Q: What does HISS give for CuNi3Al6 (Amm2) (remark: doubtful: the cell and its end members may not have kept one structure)?
A: The energy of mixing from Ni2Al3 and Cu2Al3 in the I4/mmm structure is -0.028 meV/atom.

Q: What does OFR2 give for CuNiAl3 (Cmcm) (remark: doubtful: the cell and its end members may not have kept one structure)?
A: The energy of mixing from Ni2Al3 and Cu2Al3 in the I4/mmm structure is 24.66 meV/atom.